[r2SCAN+rVV10] a Si dangling bond (backed by one Ge, one O and one Si) near the interface of HfO2/SiO2 on Si0.75Ge0.25(001) strained to Si, 0.6 Å into the Si0.75Ge0.25 from interface 1, the upper (001) face of Si0.75Ge0.25 against SiO2, total charge 0, reaction: Si-H + NH3 → Si-NH2 + H2 (remark: one path at one site in one model; an end point may not be fully relaxed; the products have a lower arrangement; not checked against measurements): ΔE of the final state (reference: passivated site alone at q = 0 and free NH3) = 0.58 eV
[RPBE] interface between SiO2 and Si(001), Si dangling bond (backed by three Si, a model of the Pb1 centre) near the interface, 0.6 Å into the Si from interface 2, total charge 0, reaction: Si-H + NH3 → Si-NH2 + H2 (remark: one path at one site in one model; an end point may not be fully relaxed; not checked against measurements): ΔE of the final state (reference: passivated site alone at q = 0 and free NH3) = 0.96 eV